DFT results

When an ordered CaMg1.5Zn0.5(10-10) slab in P63/mmc (15.9 Å film) is calculated with OFR2, the work function φ is 3.1 eV.
When the (010) surface of Sr2CaIr in Pnma (4.8 Å film) is calculated with optB88-vdW, the work function φ is 2.5 eV.
We ran rVV10 on a two-dimensional structure of SnTaSSe3 in Pm (2 layers) (remark: doubtful) and found that its work function φ is 5.4 eV.
When a neutral vacant Hf site (site 1 of 2) in a sheet of PtHf3S8 (36-atom cell) is calculated with HLE16, the work function φ is 7.9 eV.
When a Sn3Ni(0001) slab in P63/m (7.9 Å film) is calculated with HSE06 hybrid DFT, the work function φ is 4.1 eV.
When an Au3Zr(100) slab in Pmmn (9.6 Å film) is calculated with DFT (PBEsol), the work function φ is 4.7 eV.
We ran DFT (PBEsol) on the (100) surface of IrCo2Pt in P4/nmm (3.7 Å film) and found that its work function φ is 5.3 eV.
When a Ga2Zn2Ca2Ba(11-20) slab in R-3m (11.4 Å film) is calculated with BEEF-vdW, the work function φ is 3.3 eV.
We ran r2SCAN meta-GGA on a Ti2HfO(100) slab in Cmmm (11.4 Å film) and found that its work function φ is 4.0 eV.
We ran DFT (PBEsol) on the (001) surface of NiAu6Cu5 in Immm (17.9 Å film) and found that its work function φ is 5.0 eV.
When the (010) surface of Ba3MgGe2 in Ibam (7.7 Å film) is calculated with DFT (PBEsol), the work function φ is 1.9 eV.
We ran r2SCAN meta-GGA on a Zn3Hf2(001) slab in Cmcm (4.2 Å film) and found that its work function φ is 4.0 eV.
We ran DFT (PBEsol) on an Ag2PtMg6(10-11) slab in P-3m1 (14.7 Å film) and found that its work function φ is 3.4 eV.
When the (010) surface of RhBi2 in P-1 (12.8 Å film) is calculated with r2SCAN meta-GGA, the work function φ is 4.2 eV.
When a Ni5Pd4Fe4(100) slab in I4/m (9.4 Å film) is calculated with AM05, the work function φ is 4.3 eV.
We ran HSE06 hybrid DFT on the (100) surface of Ti2Ag in I4/mmm (4.4 Å film) and found that its work function φ is 3.7 eV.